Crystal  Space group  Case  Method  Volume [Å³ per atom]
Y2ZnSnO6  C2/m  at 7.5 GPa  PET-OMat-S (machine-learned potential)  12.2
ordered GeSe0.75Te0.25  R3m, no. 160  -  PET-MAD-S 1.6 (machine-learned potential)  27.4